First-principles data

| Crystal | Space group | Method | Real part of the dielectric function at 633 nm | Dielectric loss factor ε″ at 633 nm wavelength |
|---|---|---|---|---|
| HfPtZn11 | C2/m, monoclinic | r2SCAN meta-GGA | -5.2 | 21 |